Simulation summary

According to PBEsol, K2SeO (P6_3mc) has a lowest optical phonon at the zone centre (negative if imaginary) of 40.32 cm⁻¹.
According to PBE, Ni3Al (Fm-3m) has a lowest optical phonon at the zone centre (negative if imaginary) of 180.6 cm⁻¹.
At the PET-MAD-S 1.6 (machine-learned potential) level, Ta2SiGe (Pmmm) shows a lowest optical phonon at the zone centre (negative if imaginary) of -110.1 cm⁻¹.
According to PET-MAD-S 1.6 (machine-learned potential), In3AlSbAs3 (Pmm2) has a lowest optical phonon at the zone centre (negative if imaginary) of 49.74 cm⁻¹.
At the EAM (force field) level, Ti (P6/mmm) (+1.6% biaxial strain in (11-20), no Poisson relaxation) shows a lowest optical phonon at the zone centre (negative if imaginary) of -77.99 cm⁻¹.
According to PBE+D3(BJ), Bi2S2Se (P-3m1) has a lowest optical phonon at the zone centre (negative if imaginary) of -63.16 cm⁻¹.
At the PBE level, Sn2CGe (P-4m2) shows a lowest optical phonon at the zone centre (negative if imaginary) of 70.17 cm⁻¹.
At the r2SCAN level, willemite-II Si3N4 shows a lowest optical phonon at the zone centre (negative if imaginary) of 291.8 cm⁻¹.
At the PBEsol level, HgZnS2 (P3m1) (on the lattice of HgZnSe2) shows a lowest optical phonon at the zone centre (negative if imaginary) of 44.33 cm⁻¹.
At the PBE+D3(BJ) level, HfSSe (C2/m) shows a lowest optical phonon at the zone centre (negative if imaginary) of 55.26 cm⁻¹.
At the MACE-MPA-0 (machine-learned potential) level, NaNbSe2 (P6_3/mmc) shows a lowest optical phonon at the zone centre (negative if imaginary) of 34.14 cm⁻¹.
According to PBEsol, GaAlAs2 (P-3m1) has a lowest optical phonon at the zone centre (negative if imaginary) of 105.2 cm⁻¹.